Computed values

## AcHCl₂ in P6₃/mmc
optB86b-vdW results
formation energy per atom: -2.03 eV atom⁻¹